Computed values

Pb₃I₅Cl (P1̄)
functional: DFT-PBE
heat of formation: -0.7 eV atom⁻¹

IrCuTe₂ (P3m1)
functional: hybrid DFT (HSE06)
calculated bandgap energy: 0.0 eV

Ni₃Fe₄RbAs₂ (R3̄m)
functional: DFT (r2SCAN)
largest local moment: 2.96 Bohr magnetons
net magnetization: 0.97 T
absolute value of the spin polarization at EF: 40 %
energetic preference for ferromagnetism over the lowest-lying alternative ordering: 0.0 meV per magnetic atom

Be₂Ru (P6̄2m)
functional: DFT-PBE
heat of formation: 0.0 eV atom⁻¹